DFT results

trigonal Rh-Co-Cu-Al compound RhCoCu2Al6 (space group P3m1), Ge-for-Al substitution (GeAl) (next to 6 Al, 1 Co, 1 Cu and 3 Rh), site fraction 1/18 by PBEsol => average DOS within approximately ±0.4 eV of the Fermi level 0.311 states/eV per atom
orthorhombic Nb-Rh-Ni compound NbRhNi2 (space group Pmmn) by HSE06 => average DOS within approximately ±0.4 eV of the Fermi level 0.360 states/eV per atom
orthorhombic Ba-Mg-Au compound BaMg5Au2 (space group Immm), In-for-Mg substitution (InMg) (2-fold site), site fraction 1/20 by LDA => average DOS within approximately ±0.4 eV of the Fermi level 0.532 states/eV per atom
monoclinic Ge5Si3C6 (space group Cm), As-for-Si substitution (AsSi) (site 3 of 3), site fraction 1/9 by LDA => average DOS within approximately ±0.4 eV of the Fermi level 0.143 states/eV per atom
monoclinic barium platinum arsenide (Ba2PtAs2) (space group C2/m), P-for-As substitution (PAs) (3-fold site), site fraction 1/12 by r²SCAN => average DOS within approximately ±0.4 eV of the Fermi level 0.404 states/eV per atom
AlB2-type ZrB2 by HSE06 => average DOS within approximately ±0.4 eV of the Fermi level 0.090 states/eV per atom
hexagonal Zr-Ga compound Zr5Ga4 (space group P63/mcm) by HSEsol => average DOS within approximately ±0.4 eV of the Fermi level 0.674 states/eV per atom
tetragonal titanium vanadium nitride (Ti4VN4) (space group I4/m), Mn-for-vanadium substitution (Mn_V), site fraction 1/4 by MS0 => average DOS within approximately ±0.4 eV of the Fermi level 0.362 states/eV per atom, spin polarisation near the Fermi level -11.25 %, total spin magnetic moment of the cell 3.335 Bohr magnetons, largest single-site spin moment (m_max) 2.135 Bohr magnetons
AlB2-type HfB2, Cr-for-Hf substitution (CrHf), 25% Cr-doped by rSCAN => average DOS within approximately ±0.4 eV of the Fermi level 0.313 states/eV per atom
trigonal Sn4AsTe7 (space group P-3m1) by r2SCAN+rVV10 => average DOS within approximately ±0.4 eV of the Fermi level 0.418 states/eV per atom
1T-ZrTe2 (space group P-3m1) by LDA => average DOS within approximately ±0.4 eV of the Fermi level 0.308 states/eV per atom
hexagonal Au-In-Sn compound Au2InSn3 (space group P-6m2), Zn-for-Sn substitution (ZnSn) (site 4 of 4), site fraction 1/18 by PBEsol (remark: doubtful) => average DOS within approximately ±0.4 eV of the Fermi level 0.456 states/eV per atom
orthorhombic Sr-Pd-In-Ga compound SrPdInGa3 (space group Cmcm) by PBEsol => average DOS within approximately ±0.4 eV of the Fermi level 0.360 states/eV per atom, modulus of rigidity (Hill average) 32.89 GPa, polycrystalline Young's modulus (Hill) 83.93 GPa, highest Gamma-point phonon wavenumber of the calculated cell 218.6 1/cm, Hill-averaged Poisson ratio 0.276, longitudinal acoustic velocity (polycrystalline average) 3.887 km/s
Nb6FeSn2 (space group P31m), Cd substituting for Sn, 1 in 6 by mBEEF => average DOS within approximately ±0.4 eV of the Fermi level 0.792 states/eV per atom
Hf3NbC4 (space group Cmmm) by OFR2 => average DOS within approximately ±0.4 eV of the Fermi level 0.229 states/eV per atom
LaY5Al4 (space group P4/mmm), neutral Al vacancy (site 1 of 2), 40-atom cell by r²SCAN => average DOS within approximately ±0.4 eV of the Fermi level 0.669 states/eV per atom